DFT results

Co4Ni5Pt9 in Cmmm, (191) surface by r2SCAN (remark: on (191), O next to Co, H to Pt) → activation barrier Ea for dissociative adsorption of H2O(g) calculated with the r2SCAN functional 0.10 eV, energy barrier for H2O dissociation from the molecularly adsorbed state (r²SCAN) 0.65 eV, r2SCAN saddle-point energy for H2O dissociation 0.1 eV
tetragonal LaCu16Hg7AlSi7Te32(101) surface in P-42m, No. 111 by r2SCAN → specific surface energy 0.3 J/m^2
cubic Ni16USi7O32 in P-43m, No. 215 by r2SCAN+U → E_f -2.0 eV/atom
Sr10As2Se7 in P-1, neutral Se vacancy, Se-rich by r2SCAN → formation enthalpy 5.0 eV
α-PbO2-type stannic oxide by r2SCAN → r2SCAN high-frequency relative permittivity 4.18; vs experiment: SnO2 (rutile, P42/mnm): electronic permittivity 3.92 (low temperature)
orthorhombic MgFeGe2(001) surface in Pbam, No. 55 by r2SCAN → specific surface energy 0.9 J/m^2
orthorhombic ZnBeS2 in Pmn21, No. 31 by QSGW → lowest direct quasiparticle bandgap at the QSGW level 5.05 eV
orthorhombic Ga2SeS2 in Cmc21, No. 36 by G0W0 with spin-orbit coupling → theoretical electronic band gap 2.4 eV
Ba2PtZnC6 in P-6m2 by r2SCAN+rVV10 → bulk modulus K 113 GPa
monoclinic Mg2PtSn2O8 in C2/m, No. 12 by HSE06 → theoretical electronic band gap 4.0 eV
trigonal Ga3SbO6F2 in P-31c, No. 163 by G0W0@r2SCAN → theoretical G₀W₀ quasiparticle band gap 5.51 eV
LiCuZn4 in Amm2 by PBEsol → total magnetic moment per atom 0.0 μ_B/atom
trigonal W35C37H in P3m1, No. 156, NM calculation by r2SCAN → volume per atom 10 Å3/atom
monoclinic BeAl35C26As in Cm, No. 8 by HSE06 → theoretical electronic band gap 1.3 eV
WTeSe in P-6m2, (0001) surface by r2SCAN+rVV10 → specific surface energy 0.2 J/m^2
monoclinic Al3F11 in P21/c, No. 14 by an optimally tuned hybrid → theoretical electronic band gap 12.4 eV
NaScSe2 in R-3m, (10-14) surface by r2SCAN → specific surface energy 0.4 J/m^2
orthorhombic scandium aluminate (ScAlO3) in Pnma, No. 62, (100) surface plane by r2SCAN → valence band maximum below the vacuum level 7.6 eV
tetragonal K2HgSnS4 in I-42m, No. 121 by r2SCAN+rVV10 → total magnetic moment per atom 0.0 μ_B/atom
orthorhombic V3Rh2B4 in Immm, No. 71 by r2SCAN → volume per atom 10 Å3/atom
orthorhombic Sc2InO in Cmcm, No. 63 by r2SCAN → modulus of elasticity in shear 46 GPa, E 120 GPa
monoclinic Hf15TaGe16 in Cm, No. 8 by r2SCAN → total magnetic moment per atom 0.0 μ_B/atom
cubic Ga32As7P24N in P-43m, No. 215 by r2SCANh → theoretical electronic band gap 1.6 eV
trigonal ErMg8 in P3m1, No. 156 by r2SCAN (remark: 4f levels left out) → theoretical electronic band gap 0.0 eV